First-principles data

| Crystal | System | Functional | Result |
|---|---|---|---|
| gas-phase reaction Co(nacnac)2 → Co(nacnac) + nacnac | nacnac: N,N'-dimethyl-2,4-pentanediiminato | PBE0-D3(BJ) | r(Co-N), leaving ligand, reactant geometry 1.955 Å; total Wiberg-Mayer bond order to the dissociating ligand 0.74; Σq_Bader over the atoms of the leaving ligand, reactant state -0.62 e; electronic bond dissociation energy without fragment relaxation 502 kJ/mol |
| gas-phase reaction Co(CO)2(NO)(py) → Co(CO)2(NO) + pyridine | py: pyridine | PBE0-D3(BJ) | r(Co-N), leaving ligand, reactant geometry 2.048 Å; total Wiberg-Mayer bond order to the dissociating ligand 0.23; relaxed stretching force constant of the bond being broken 109 N/m; Σq_Bader over the atoms of the leaving ligand, reactant state 0.09 e; electronic bond dissociation energy without fragment relaxation 124 kJ/mol |
| the gas-phase reaction CoCl2(NCMe) → CoCl2 + MeCN | NCMe: acetonitrile | PBE0-D3(BJ) | r(Co-N), leaving ligand, reactant geometry 2.008 Å; total Wiberg-Mayer bond order to the dissociating ligand 0.28; relaxed stretching force constant of the bond being broken 108 N/m; Σq_Bader over the atoms of the leaving ligand, reactant state 0.08 e; electronic bond dissociation energy without fragment relaxation 111 kJ/mol |